## bare (1̄11) surface of monoclinic ZrO₂, surface Zr atom (bonded to 6 O, and to N of the adsorbate; 1.4 Å below the adsorbate-free surface's top heavy atom; one of 2 alike) beside intact adsorbed N2H4, coverage 0.75 × 10¹⁴ cm⁻²
PBEsol ΔSCF on r²SCAN+rVV10 geometries results
remark: its lab check passed, but had no case like this; less sure for a transition metal in a compound
Zr 3d5/2 binding energy shift relative to the substrate peak: 0.01 eV